Computed values

PBEsol gives Na2Tl3Br5 (space group C2/m, no. 12) a harmonic mean of the directional hole effective masses of 0.979 m_e, a Voigt–Reuss–Hill shear modulus of 8.30 GPa, a polycrystalline Young's modulus (Hill) of 21.73 GPa, a ν_VRH of 0.310 and an isotropic aggregate V_P of 2.322 km/s.
HSEsol gives Ca2ScRuO6 (space group Fm-3m, no. 225) (remark: not the ground state; without LO-TO splitting) a highest optical phonon frequency at Γ of 916 cm-1.
In the lab, Sn (β-Sn, I41/amd) shows a highest zone-centre phonon of 126.6 cm⁻¹ (Γ5 mode, zero-pressure value of fit to pressure data, Raman spectroscopy). HSE06 gives β-Sn (space group I41/amd) (+1% biaxial strain in the (110) plane) (remark: without LO-TO splitting) a highest optical phonon frequency at Γ of 125 cm-1.
PBEsol gives Ba2TlTaO6 (space group Fm-3m, no. 225) (uniaxial strain ∥ [001]: -0.8%) a frequency of the lowest Γ-point optical mode (negative values denote imaginary frequencies) of -115.7 cm-1.
HSEsol predicts that CaSnCl4 (space group C2/m) has a theoretical band gap of 3.73 eV.
GFN1-xTB (tight binding) predicts that Ga4P2AsSb (space group P3m1) has an elastic modulus C44 of 22.97 GPa, a ν_VRH of 0.307, an estimated Vickers hardness (empirical correlation) of 4.178 GPa, an isotropic aggregate V_P of 4.654 km/s, a transverse sound velocity v_t of the polycrystalline aggregate of 2.458 km/s and a Θ_D (elastic) of 282.2 K.
r2SCAN predicts that 3C-BaCrO3 (remark: not the ground state) has a magnetization M of 0.40 Bohr magnetons per atom.
GAM gives SrScSn (space group P4/nmm, no. 129) (remark: doubtful: it relaxed to a cell whose proportions differ from the given one's by over 8%) an E_f of -0.23 eV atom⁻¹.